Calculated properties

Within r2SCAN, Ta3PrO9 (P21/m, #11) is found to have a formation energy of -3.3 eV per atom.
AlZn2CuSe4 (I-4, #82) was studied in r²SCAN+rVV10, where its formation energy equals -0.8 eV per atom.
Experimentally, SnF2 (monoclinic, C2/c) has a formation enthalpy of -649 kJ/mol. Within HSE06+D3, tetragonal SnF2 is found to have a formation energy of -2.3 eV per atom.
NbCa2O4 (Pbam, #55) was studied in r²SCAN+rVV10, where its formation energy equals -3.1 eV per atom.
Within r²SCAN+D4, Te2SeO7 (Pmn21, #31) is found to have a formation energy of -0.9 eV per atom.
MoNb4Ta4 (I4/mmm, #139) was studied in r2SCAN, where its formation energy equals -0.1 eV per atom.
Within HSE06, MgZn2O3 (Imm2) is found to have a formation energy of -1.9 eV per atom.
Zr16C (P-3m1, #164) (NSP calculation) was studied in r2SCAN, where its formation energy equals -0.1 eV per atom.
Pd3GdAs2 (C2/m, #12) was studied in r2SCAN, where its formation energy equals -0.8 eV per atom.
NbBi3O7 (C2221, #20) was studied in r2SCAN, where its formation energy equals -1.8 eV per atom.
Hf3N (P63/mmc, #194) was studied in r2SCAN, where its formation energy equals -1.0 eV per atom.
Within r²SCAN+rVV10, Pb4AgBa (Cmcm, #63) is found to have a formation energy of -0.3 eV per atom.